| compound | space group | case | functional | remark | result |
|---|---|---|---|---|---|
| m-ZrO2 | - | H at an interstitial site, charge +1, atom: Zr with 7 O at 2.04 to 2.25 Å, 2.7 Å from the defect | r2SCAN ΔSCF | such values missed their lab check, which had only other elements | Zr 3d core-electron binding energy shift (ΔCEBE) relative to the pristine lattice 0.36 eV; initial-state contribution to the Zr 3d core-level shift relative to the perfect crystal 0.35 eV; final-state contribution to the Zr 3d core-level shift relative to the perfect crystal 0.01 eV |
| amorphous Hf0.5Zr0.5O2/amorphous SiO2 heterostructure | - | Zr atom (bonded to 7 O at 2.04 to 2.36 Å; 0.3 Å into the amorphous Hf0.5Zr0.5O2 from the interface) in a stack | r2SCAN ΔSCF on HSE06 geometries | atoms' shifts narrowly missed their lab check; one small model of the interface | Zr 3d core-level shift with respect to the mean binding energy in the a-Hf0.5Zr0.5O2 interior 0.82 eV |
| HfZrO4 | Pc | F at the O position paired with the O vacancy, polar orthorhombic phase, Hf and Zr in alternate (001) planes, charge -3, on the O site with 2 Hf at 2.04 to 2.13 Å and 1 Zr at 2.17 Å and the O site with 2 Zr at 2.04 to 2.16 Å and 1 Hf at 2.13 Å, atom: Zr with 5 O at 2.21 to 2.75 Å, 1 F at 2.23 Å and 1 Zr at 3.04 Å, 1.7 Å from the defect | PBEsol ΔSCF on r2SCAN geometries | such values missed their lab check, which had only other elements; less sure, as charge may have moved towards the hole | Zr 3d core-electron binding energy shift (ΔCEBE) relative to the pristine lattice -3.09 eV |
| amorphous ZrO2 on amorphous Al2O3 | - | Zr atom (bonded to 5 O at 1.97 to 2.26 Å and 1 H at 1.97 Å; bonded to the added H; 0.9 Å into the amorphous ZrO2 from the interface) at interstitial H (charge -1; 0.1 Å into the amorphous Al2O3 from the interface) in a stack | r2SCAN ΔSCF on HSE06 geometries | atoms' shifts narrowly missed their lab check; one small model of the interface | Zr 3d core-level shift relative to the same atom in the defect-free structure -0.43 eV |
| sandwich of non-crystalline ZrO2 between TiN(001) slabs (oxygen content raised by 5.2 atoms per nm²) | - | Zr atom (bonded to 7 O at 2.02 to 2.43 Å; 3.3 Å into the amorphous ZrO2 from the electrode's outer plane) in a stack | PBEsol ΔSCF on r2SCAN geometries | atoms' shifts narrowly missed their lab check; one small model of the interface; a final state screened by an electron from the metal, up to 1 eV under the poorly screened one; the shift's zero is unsure by a few tenths of an eV | ΔEB(Zr 3d) relative to the a-ZrO2 average taken 3–5.5 Å from the metal electrode 0.13 eV; initial-state contribution to the Zr 3d core-level shift relative to the mean line in the amorphous ZrO2 at 3 to 5.5 Å from the metal 0.32 eV; electronic relaxation contribution to the Zr 3d BE shift vs. the average over zirconium atoms 3 to 5.5 Å from the metal in amorphous ZrO2 -0.19 eV |
| ZrSiO4 | I41/amd | oxygen–zirconium divacancy, charge -2, atom: Zr with 7 O at 1.98 to 2.44 Å, 2.3 Å from the defect | PBEsol ΔSCF on r2SCAN geometries | such values missed their lab check, which had only other elements | Zr 3d core-electron binding energy shift (ΔCEBE) relative to the pristine lattice -0.36 eV |